| formula | system | functional | remark | result |
|---|---|---|---|---|
| protolytic elimination of HCl from SnCl4 + H2O2 to form Sn(OOH)Cl3 in the gas phase | - | CCSD(T)//ωB97X-D3(BJ) | the same calculation in ωB97M-V missed its lab check on activation energies; its basis overbinds saddles with such heavy atoms, so the barrier is probably too low | enthalpy of activation at 298 K (singlet pathway, from separated reactants) 66.1 kJ/mol |
| the gas-phase silylation TaH3Cp2 + SiH4 → TaH3(SiH3)Cp + CpH | - | PBE0-D3(BJ)//ωB97X-D3(BJ) | not checked against measurements; the saddle lies below the separated products | enthalpy of activation at 298 K (singlet pathway, from separated reactants) 176.6 kJ/mol |
| protonolysis reaction HfF4 + CH3C(O)OH → Hf(CH3C(O)O)F3 + HF in the gas phase | - | CCSD(T)//ωB97X-D3(BJ) | the same calculation in ωB97M-V missed its lab check on activation energies; the saddle lies below the separated products; its basis overbinds saddles with such heavy atoms, so the barrier is probably too low | enthalpy of activation at 298 K (singlet pathway, from separated reactants) -33.1 kJ/mol |
| gas-phase protolytic release of MeCpH from (MeCp)Rh(chd) by CH3OH, leaving Rh(CH3O)(chd) | MeCpH: 1-methylcyclopentadiene, chd: 1,3-cyclohexadiene | r²SCAN-D4//ωB97X-D3(BJ) | the same calculation in ωB97M-V missed its lab check on activation energies; the saddle lies below the separated products | enthalpy of activation at 298 K (singlet pathway, from separated reactants) 102.9 kJ/mol |
| gas-phase ligand exchange between CoCl2 and SiH(CH3)3 to form CoHCl and SiCl(CH3)3 | - | PW6B95-D3(BJ)//ωB97X-D3(BJ) | not checked against measurements; the saddle lies below the separated products | enthalpy of activation at 298 K relative to the separated reactants on the quartet path 43.2 kJ/mol |
| protolytic elimination of C2H6 from Ga(C2H5)(CH3O)2 + CH3OH to form Ga(CH3O)3 in the gas phase | - | ωB97M-V//ωB97X-D3(BJ) | this method missed its lab check on activation energies | enthalpy of activation at 298 K (singlet pathway, from separated reactants) 63.4 kJ/mol |
| Nb(N(CH3)2)5 + CH3 → Nb(CH3NCH2)(N(CH3)2)4 + CH4 (gas-phase abstraction) | - | r²SCAN-D4//ωB97X-D3(BJ) | the same calculation in ωB97M-V missed its lab check on activation energies | H(TS) − H(separated reactants) at 298 K on the doublet (S = 1/2) surface 12.4 kJ/mol |
| gas-phase addition Mo((CH3)3CN)2Cl2 + CH3OH → Mo((CH3)3CNH)((CH3)3CN)(CH3O)Cl2 | - | r²SCAN-D4//ωB97X-D3(BJ) | not checked against measurements | enthalpy of activation at 298 K (singlet pathway, from separated reactants) 25.0 kJ/mol |
| gas-phase protolysis YCp3 + HI → YCp2I + CpH | - | PBE0-D3(BJ)//ωB97X-D3(BJ) | the same calculation in ωB97M-V missed its lab check on activation energies | enthalpy of activation at 298 K (singlet pathway, from separated reactants) -16.6 kJ/mol |
| gas-phase oxidative addition of H2O at Ir(hfac)(CO)2 to form IrH(hfac)(OH)(CO)2 | hfac: hexafluoroacetylacetonate | ωB97M-V//ωB97X-D3(BJ) | this method missed its lab check on activation energies | enthalpy of activation at 298 K (singlet pathway, from separated reactants) 156.2 kJ/mol |
| protonolysis reaction RhCl3 + CH3C(O)OH → Rh(CH3C(O)O)Cl2 + HCl in the gas phase | - | PW6B95-D3(BJ)//ωB97X-D3(BJ) | the same calculation in ωB97M-V missed its lab check on activation energies; a ground state's spin is unsure | enthalpy of activation at 298 K (singlet pathway, from separated reactants) -29.1 kJ/mol |
| the gas-phase protolysis Zr(N(CH3)2)4 + CH3OH → Zr(N(CH3)2)3(CH3O) + HN(CH3)2 | - | ωB97M-V//ωB97X-D3(BJ) | this method missed its lab check on activation energies | enthalpy of activation at 298 K (singlet pathway, from separated reactants) -40.7 kJ/mol |